Crystal & System & Method & Remark & net growth per cycle (GPC) of Ir at 400 °C [atoms/nm²] \\
\hline
thermal ALD of Ir on Ir(111) from Ir(C2H4)2Cp, then O3, then H2 & doses: 10 Pa for 2 s then 100 Pa for 10 s then 100 Pa for 10 s, with 5 s purges & a mean-field microkinetic model on optB88-vdW//rev-vdW-DF2 (worse than guessing on published processes) & this model missed its lab check; the model has no sink for the precursor's carbon, so any that stays limits growth; no growth of Ir; that may be false, as this functional puts deposition too far uphill; the outcome rests on a by-product's vapour pressure, which is very unsure & -0.060 \\